{"compound": "ordered AlTe₀.₅Se₀.₅", "system": "freestanding sheet", "method": "PBE", "lattice constant a [Å]": 3.952, "height between the outermost atoms [Å]": 5.021}
{"compound": "ordered W₀.₅Mo₀.₅S₀.₅Se₁.₅", "space_group": "#156", "method": "rev-vdW-DF2", "lattice constant a [Å]": 3.269, "lattice constant c [Å]": 12.88}
{"compound": "CuPt-ordered InGaSb2", "space_group": "R3m", "method": "PBEsol", "lattice constant a [Å]": 4.467, "lattice constant c [Å]": 21.94, "density [g/cm³]": 5.623, "mean distance to the nearest neighbour [Å]": 2.695, "shortest distance between two atoms [Å]": 2.647}
{"compound": "ordered Hf₁.₅Ti₀.₅CN", "space_group": "#160", "system": "Zr_Hf center (site 1 of 3), 8.33% Zr", "method": "PBEsol", "lattice constant a [Å]": 3.181, "lattice constant c [Å]": 30.96, "mean distance from the doped site to its 6 nearest neighbours [Å]": 2.276, "change in volume per atom [%]": 0.260}
{"compound": "Ga4SeS3", "space_group": "Imm2", "method": "PBE+D3(BJ)", "lattice constant a [Å]": 3.650, "lattice constant b [Å]": 31.22, "lattice constant c [Å]": 6.316}
{"compound": "ordered In₀.₅Al₀.₅As₀.₅Sb₀.₅", "space_group": "#160", "method": "PBE", "lattice constant a [Å]": 4.364, "lattice constant c [Å]": 21.63, "density [g/cm³]": 4.728, "mean distance to the nearest neighbour [Å]": 2.646, "shortest distance between two atoms [Å]": 2.611}
{"compound": "Al₂MnMo₃", "space_group": "#99", "method": "PBEsol", "lattice constant a [Å]": 3.092, "lattice constant c [Å]": 8.955, "density [g/cm³]": 7.693, "mean distance to the nearest neighbour [Å]": 2.591, "mean distance from Mn to its 14 nearest neighbours [Å]": 2.787}
{"compound": "MgO (magnesia)", "method": "PBE", "lattice constant a [Å]": 4.250, "density [g/cm³]": 3.488, "mean distance to the nearest neighbour [Å]": 2.125, "mean distance from Mg to its 6 nearest neighbours [Å]": 2.125, "experiment": "a = 4.2 Å (periclase, fully sintered), density = 3.58 g/cm³ (Irtran 5)"}
{"compound": "AgNiCo₂", "space_group": "#156", "system": "Cu_Ni center (site 2 of 2), 12.5% Cu", "method": "PBEsol", "lattice constant a [Å]": 2.582, "lattice constant c [Å]": 16.85, "mean distance from the doped site to its 12 nearest neighbours [Å]": 2.522, "change in volume per atom [%]": 0.496}
{"compound": "GaP (gallium(III) phosphide)", "system": "Se_P center, 1 in 16", "method": "PBE", "lattice constant a [Å]": 5.537, "mean distance from the doped site to its 4 nearest neighbours [Å]": 2.564, "change in volume per atom [%]": 1.867}
{"compound": "HfZrO4", "space_group": "I41/a", "method": "PBEsol", "lattice constant a [Å]": 5.056, "lattice constant c [Å]": 10.32, "density [g/cm³]": 8.403, "mean distance to the nearest neighbour [Å]": 2.070, "shortest distance between two atoms [Å]": 2.070}
{"compound": "Sb₂S₃ (antimony(III) sulfide)", "system": "freestanding sheet", "method": "PBEsol", "lattice constant a [Å]": 3.770, "lattice constant b [Å]": 13.88, "mean distance to the nearest neighbour [Å]": 2.490, "height between the outermost atoms [Å]": 6.580, "mean distance from S to its nearest neighbour [Å]": 2.495}
{"compound": "InSc₄LaN₆", "space_group": "#12", "method": "r²SCAN", "lattice constant a [Å]": 5.682, "lattice constant b [Å]": 10.15, "lattice constant c [Å]": 5.664, "density [g/cm³]": 5.548, "mean distance to the nearest neighbour [Å]": 2.213, "mean distance from In to its 2 nearest neighbours [Å]": 2.198}
{"compound": "MoW₂S₆", "space_group": "#8", "method": "PBE+D3(BJ)", "lattice constant a [Å]": 16.40, "lattice constant b [Å]": 3.157, "lattice constant c [Å]": 6.296, "density [g/cm³]": 6.982, "mean distance to the nearest neighbour [Å]": 2.403, "β of the conventional cell [°]": 106.8}
{"compound": "alpha-sodium disulfide", "space_group": "#189", "system": "Br_S center (site 2 of 2), 8.33% Br", "method": "PBE", "lattice constant a [Å]": 7.680, "lattice constant c [Å]": 5.420, "mean distance from the doped site to its nearest neighbour [Å]": 2.895, "change in volume per atom [%]": 0.922}
{"compound": "AlIn₂As₃", "space_group": "#8", "method": "PBEsol", "lattice constant a [Å]": 7.275, "lattice constant c [Å]": 4.200, "density [g/cm³]": 5.089, "mean distance to the nearest neighbour [Å]": 2.515, "mean distance from Al to its 4 nearest neighbours [Å]": 2.473}